First-principles data

Au$_2$CZr$_2$ (space group R$\bar{3}$m), keeping the Ti$_2$Au$_2$C lattice
functional: vdW-DF3-opt2
density of states within about 0.2 eV of the Fermi energy: 0.355 states/eV per atom

Li$_7$Rh (space group Fm$\bar{3}$m), shear strain of +1.12% between the [001] and [110] directions
functional: PBEsol
density of states within about 0.2 eV of the Fermi energy: 0.400 states/eV per atom
strain energy: 0.148 meV/atom
shear stress τ: 0.252 GPa

delafossite CoO$_2$Pd, shear strain of +1.5% between the [1$\bar{1}$00] and [0001] directions
functional: HSE06
density of states within about 0.2 eV of the Fermi energy: 0.077 states/eV per atom
strain energy: 0.491 meV/atom
shear stress τ: 1.032 GPa

elemental bismuth (space group Pnma), under 6 GPa
functional: r²SCAN
remark: doubtful
density of states within about 0.2 eV of the Fermi energy: 0.466 states/eV per atom
mean Fermi velocity ⟨v$_F$⟩: 11.97 10⁵ m/s

FeMn$_2$Pt$_3$ (space group P3m1)
functional: optPBE-vdW
remark: not the ground state
density of states within about 0.2 eV of the Fermi energy: 1.060 states/eV per atom
degree of spin polarisation around E$_F$: 10.20 %
maximum local spin moment: 3.449 Bohr magnetons

BaIrP$_2$Rh (space group I$\bar{4}$m2)
functional: HSE06
density of states within about 0.2 eV of the Fermi energy: 0.370 states/eV per atom

Ag$_3$Al$_4$Mg$_2$Pd (space group P1), uniaxial strain ε = +0.8% along [100]
functional: r²SCAN
density of states within about 0.2 eV of the Fermi energy: 0.264 states/eV per atom
strain energy: 0.443 meV/atom
tension-positive uniaxial stress: 0.823 GPa

HfNb4C5 (space group R-3m)
functional: PBEsol
density of states within about 0.2 eV of the Fermi energy: 0.281 states/eV per atom

AlLaNi (space group C2/m)
functional: HSE06
density of states within about 0.2 eV of the Fermi energy: 0.378 states/eV per atom

CoNiInSb (space group Pmma), -1.5% biaxial strain in the (100) plane
functional: PBEsol
density of states within about 0.2 eV of the Fermi energy: 0.790 states/eV per atom
degree of spin polarisation around E$_F$: -39.99 %
maximum local spin moment: 0.475 Bohr magnetons
strain energy: 3.456 meV/atom
average in-plane normal stress (+ tensile, − compressive): -1.468 GPa

Co$_3$Mn$_4$Ni (space group Amm2), keeping the Ti$_4$Co$_3$Ni lattice
functional: HSE12s
density of states within about 0.2 eV of the Fermi energy: 0.346 states/eV per atom
degree of spin polarisation around E$_F$: -37.27 %
maximum local spin moment: 4.138 Bohr magnetons

HfSe$_6$Ti$_2$ (space group C2/m), -0.8% (001) biaxial strain
functional: PBEsol
density of states within about 0.2 eV of the Fermi energy: 0.492 states/eV per atom
strain energy: 0.796 meV/atom
average in-plane normal stress (+ tensile, − compressive): -0.608 GPa

AuCd-type MoPt, under uniaxial strain of +1% in the [100] direction, other dimensions fixed
functional: LDA
density of states within about 0.2 eV of the Fermi energy: 0.767 states/eV per atom
mean Fermi velocity ⟨v$_F$⟩: 3.668 10⁵ m/s

HfRh$_5$Y$_4$ (space group P4/mmm), uniaxial strain ε = +1.5% along [001]
functional: PBEsol
density of states within about 0.2 eV of the Fermi energy: 0.481 states/eV per atom

Al$_6$Cu$_2$Nb (space group Fmmm)
functional: PBEsol
density of states within about 0.2 eV of the Fermi energy: 0.415 states/eV per atom

Cd4N3 (space group I4/mmm)
functional: PBEsol
density of states within about 0.2 eV of the Fermi energy: 0.377 states/eV per atom